Calculated properties

When Ag2SnCl6 in R-3 (-3% biaxial strain in the (0001) plane) is calculated with r2SCAN+D3(BJ), the strain energy per atom is 9.903 meV/atom and the average in-plane stress (σxx + σyy)/2 (tensile > 0) is -2.179 GPa.
When Rb2CoF6 in Fm-3m (-3.6% uniaxial strain along [001], other dimensions held) is calculated with MACE-MPA-0 (machine-learned potential), the strain energy per atom is 2.576 meV/atom and the stress along the uniaxial loading direction (positive for tension) is -1.104 GPa.
When R-Nb₂O₅ (-1.2% uniaxial strain along [001]) is calculated with PET-OMat-S+D3(BJ) (machine-learned potential), the strain energy per atom is 1.495 meV/atom and the stress along the uniaxial loading direction (positive for tension) is -2.740 GPa.
We ran MEAM (force field) on Co₂Pt in No. 63 (-1.2% uniaxial strain along [100]) and found that its strain energy per atom is 1.126 meV/atom and its stress along the uniaxial loading direction (positive for tension) is -2.404 GPa.
When Ag₄Al₃ in No. 107 (+2.4% biaxial strain in the (001) plane) is calculated with PET-OMAD-S (machine-learned potential), the strain energy per atom is 5.979 meV/atom and the average in-plane stress (σxx + σyy)/2 (tensile > 0) is 2.272 GPa.
When Cu2ZnGeSe4 in Pmn21 (+0.8% biaxial strain in the (100) plane) is calculated with vdW-DF2, the strain energy per atom is 0.829 meV/atom and the average in-plane stress (σxx + σyy)/2 (tensile > 0) is 0.688 GPa.
When Ba₂PbTe₃ in No. 164 (-2% biaxial strain in the (0001) plane) is calculated with PET-MAD-S 1.6 (machine-learned potential), the strain energy per atom is 4.912 meV/atom and the average in-plane stress (σxx + σyy)/2 (tensile > 0) is -0.975 GPa.
When SiO₂ in No. 19 (+2% biaxial strain in the (010) plane, other dimensions held) is calculated with non-SCC DFTB (tight binding), the strain energy per atom is 1.489 meV/atom and the average in-plane stress (σxx + σyy)/2 (tensile > 0) is 0.877 GPa.
We ran r2SCAN on beta-HgS (-3.6% uniaxial strain along [111], other dimensions held) and found that its strain energy per atom is 9.529 meV/atom and its stress along the uniaxial loading direction (positive for tension) is -3.200 GPa.
When Hg5S3Se2 in Cm (+2.4% uniaxial strain along [010], other dimensions held) is calculated with Stillinger-Weber (force field), the strain energy per atom is 4.311 meV/atom and the stress along the uniaxial loading direction (positive for tension) is 2.159 GPa.
When Nb₁₅Co in No. 65 (+1.6% uniaxial strain along [010], other dimensions held) is calculated with GFN1-xTB (tight binding), the strain energy per atom is 3.035 meV/atom and the stress along the uniaxial loading direction (positive for tension) is 2.224 GPa.
When HfTiBr₆ in No. 162 (+1.5% biaxial strain in the (11-20) plane) is calculated with rev-vdW-DF2 (remark: doubtful), the strain energy per atom is 1.928 meV/atom.
We ran PET-OMat-S (machine-learned potential) on Ag₂HgSnSTe₃ in No. 8 (+1.6% biaxial strain in the (010) plane, other dimensions held) and found that its strain energy per atom is 4.205 meV/atom and its average in-plane stress (σxx + σyy)/2 (tensile > 0) is 1.246 GPa.
When In₄Ga₂Se₅S in No. 156 (+1.2% uniaxial strain along [1-100]) is calculated with rev-vdW-DF2, the strain energy per atom is 0.728 meV/atom and the stress along the uniaxial loading direction (positive for tension) is 0.713 GPa.
When In3GaAs4 in Amm2 (+4.5% biaxial strain in the (001) plane, other dimensions held) is calculated with PET-MAD-S 1.6 (machine-learned potential), the strain energy per atom is 42.21 meV/atom and the average in-plane stress (σxx + σyy)/2 (tensile > 0) is 4.787 GPa.
We ran MEAM (force field) on V₅Pd in No. 12 (-2.25% biaxial strain in the (001) plane, other dimensions held) (remark: doubtful: it relaxed to a cell whose proportions differ from the given one's by over 8%) and found that its strain energy per atom is 18.23 meV/atom and its average in-plane stress (σxx + σyy)/2 (tensile > 0) is -9.721 GPa.
When Mo2Al3 in I4/mmm (+2.4% biaxial strain in the (001) plane) is calculated with PET-MAD-S 1.6 (machine-learned potential), the strain energy per atom is 15.20 meV/atom and the average in-plane stress (σxx + σyy)/2 (tensile > 0) is 6.554 GPa.
When In2O3 in C2/m (-3% biaxial strain in the (001) plane) is calculated with MACE-MPA-0 (machine-learned potential), the strain energy per atom is 19.52 meV/atom and the average in-plane stress (σxx + σyy)/2 (tensile > 0) is -8.601 GPa.
We ran MACE-MPA-0 (machine-learned potential) on Ti6ZnSn in P4/mmm (-1% uniaxial strain along [001]) and found that its strain energy per atom is 0.206 meV/atom and its stress along the uniaxial loading direction (positive for tension) is -0.383 GPa.
We ran r2SCAN+rVV10 on ScHSSe in No. 36 (+2% biaxial strain in the (010) plane) and found that its strain energy per atom is 5.736 meV/atom and its average in-plane stress (σxx + σyy)/2 (tensile > 0) is 2.086 GPa.
When RhCo4Ga5 in P4/mmm (+1% uniaxial strain along [001], other dimensions held) is calculated with r2SCAN (remark: doubtful), the strain energy per atom is 0.809 meV/atom and the stress along the uniaxial loading direction (positive for tension) is 2.162 GPa.
We ran r2SCAN on alpha-Li₃N (+2% biaxial strain in the (0001) plane, other dimensions held) and found that its strain energy per atom is 4.147 meV/atom and its average in-plane stress (σxx + σyy)/2 (tensile > 0) is 2.929 GPa.
We ran MACE-MPA-0 (machine-learned potential) on LaScAl2O6 in Imm2 (-1.6% biaxial strain in the (001) plane) and found that its strain energy per atom is 6.325 meV/atom and its average in-plane stress (σxx + σyy)/2 (tensile > 0) is -6.171 GPa.
When ThCuPO in No. 129 (+1% biaxial strain in the (110) plane) is calculated with MACE-MPA-0 (machine-learned potential), the strain energy per atom is 1.919 meV/atom and the average in-plane stress (σxx + σyy)/2 (tensile > 0) is 1.958 GPa.